Simulation summary

With B3LYP-D4/C-PCM with 12 explicit outer waters, we obtain for [Ni(H2PO4)3(H2O)3]⁻ dissolved in water (octahedral, triplet, ligand bound by 3 phosphoryl O, protonated at phosphoryl O ×6; ligand, in any protonation state: phosphate) a mean Ni–O_phosphoryl distance of 2.075 Å, a ⟨r(Ni–OH2)⟩ of 2.117 Å, a number of H-bonds donated by the solute to the outer waters of 6 and a total number of HBs accepted from the outer solvating waters of 9.